First-principles data

Compound; Symmetry; Case; Theory; Mean atomic volume [Å³ per atom]
LaY3Co2In2; No. 8; (001) in-plane biaxial strain of +2%; r2SCAN; 25